HSE06 run on lithium ad-atom on a single freestanding sheet of 2H-phase WSe2 (remark: depends on the cell's size; not checked against measurements) finished: binding energy of the free neutral atom to the sheet (positive if bound) = 1.05 eV
r2SCAN+rVV10 run on indium ad-atom on a single freestanding sheet of 2H-phase MoSe2 (remark: not checked against measurements) finished: binding energy of the free neutral atom to the sheet (positive if bound) = 1.28 eV
r2SCAN+rVV10 run on Ni atom at an interstitial site inside a suspended 2H-MoTe2 monolayer (remark: not checked against measurements) finished: binding energy of the free neutral atom to the sheet (positive if bound) = 3.96 eV
HSE06 run on an adatom of Al on free-standing monolayer 2H-WS2 (remark: depends on the cell's size; not checked against measurements) finished: binding energy of the free neutral atom to the sheet (positive if bound) = 0.85 eV
HSE06 run on atomic oxygen adsorbed on suspended monolayer 2H-MoS2 subjected to 4% equibiaxial tension (remark: not checked against measurements) finished: binding energy of the free neutral atom to the sheet (positive if bound) = 3.15 eV
rev-vdW-DF2 run on Sb adatom on a freestanding h-BN monolayer (remark: not checked against measurements) finished: binding energy of the free neutral atom to the sheet (positive if bound) = 0.18 eV
rev-vdW-DF2 run on N adatom defect in free-standing monolayer phosphorene (remark: the same atoms are lower as another defect; not checked against measurements) finished: binding energy of the free neutral atom to the sheet (positive if bound) = 3.79 eV
r2SCAN+rVV10 run on Ti adatom (on Se face) on free-standing Janus 2H-MoSSe monolayer (remark: the same atoms are lower as another defect; not checked against measurements) finished: binding energy of the free neutral atom to the sheet (positive if bound) = 1.84 eV